Computed values

amorphous HfO2 with 6.7 OH per nm², reaction C2H5S2* + H* → ethanedithiol at a full inhibitor layer of 1,2-ethanedithiol (bound by ethanedithiol + OH* → C2H5S2* + H2O; 3.3 per nm²), 1.19 nm² cell; transition-state theory on ωB97M-V//r²SCAN+rVV10 (remark: r2SCAN+rVV10 missed its lab check on layers' densities and losses; one patch of a glass that a learned potential made; the loss may only thin the layer); log10 of the site-normalized net reaction rate in s⁻¹ at 150 °C, with competing channels neglected: -2.0; log10 of the site-normalized net reaction rate in s⁻¹ at 250 °C, with competing channels neglected: 1.9; log10 of the site-normalized net reaction rate in s⁻¹ at 350 °C, with competing channels neglected: 4.4; log10 of the site-normalized net reaction rate in s⁻¹ at 450 °C, with competing channels neglected: 6.3